Within r²SCAN+rVV10, single Mn atom on free-standing monolayer 1H-WS$_{2}$ with one S of the top layer substituted by O (remark: this method missed its lab check) is found to have a binding energy at the most stable site, relative to the free atom (positive = bound) of 1.07 eV, a transition-state energy relative to the isolated atom, for passage through the sheet of 2.70 eV, an energy at the most stable site relative to bulk Mn of 2.39 eV, an energy at the through-sheet saddle point with respect to bulk manganese of 6.15 eV, a most favorable site energy, adatom on the perfect sheet as reference of -0.44 eV and an E$_{TS}$ for penetration vs. adatom on the pristine sheet of 3.32 eV.
An O atom (bonded to 2 In and 1 Zn; 2.89 Å from the defect) at interstitial H (charge -1; as H on metal; nearest metals In at 1.8 Å, In at 2.8 Å, Zn at 3.1 Å, Ga at 3.1 Å and Zn at 3.3 Å) in non-crystalline InGaZnO$_{4}$ formed by cooling at 270 kelvin per picosecond was studied in r2SCAN meta-GGA (remark: not checked against measurements; a learned potential made the glass; usually not the lowest form at this charge; without the cell's charged background, about 0.2 eV higher per unit of positive charge; with the core hole its sign may differ), where its initial-state O 1s core-level binding energy shift relative to the O average in the defect-free film equals -0.66 eV and its O 1s binding energy shift in the initial-state approximation, relative to the same atom without the defect equals -0.45 eV.
Within ωB97X-D3(BJ), the product complex of the gas-phase ligand exchange AlF3 + AlH(CH3)2 → AlHF2 + Al(CH3)2F (singlet) is found to have an Al–F distance (bond broken in the reaction) of 1.80 Å, an aluminum-fluorine bond order from Mayer analysis for the bond that the reaction breaks of 0.63, an Al–H distance (bond broken in the reaction) of 3.87 Å, an aluminum-hydrogen bond order from Mayer analysis for the bond that the reaction breaks of 0.00, an Al–H separation for the bond created by the reaction of 1.56 Å and a MBO of the Al–H bond that forms in the reaction of 0.97.
Within r²SCAN+rVV10, barium-doped HfO$_{2}$, monoclinic P21/c polymorph, 3.12% cation-site substitution, 1.56% of O sites vacant as compensation (on a (001) polar-phase template at -3% epitaxial strain, in its own energetically favored orientation, one Hf$_{31}$BaO$_{63}$ quasirandom configuration) is found to have an average AIM (Bader) charge of Ba of 1.52 e, an average AIM (Bader) charge of Hf of 2.70 e and an average AIM (Bader) charge of O of -1.35 e.